formula, symmetry, functional, DOS within ~0.2 eV of EF [states/eV per atom]
SrNi3ZnAl, P2/m, HSE06, 0.412